Cu7Ag [P-6m2, #187], +1.5% equibiaxial strain in (10-10), other strain components zero
functional: TASK
N(E) within ~0.2 eV of EF: 0.310 states/eV per atom

MgRuIn [Amm2, #38]
functional: vdW-DF-cx
N(E) within ~0.2 eV of EF: 0.437 states/eV per atom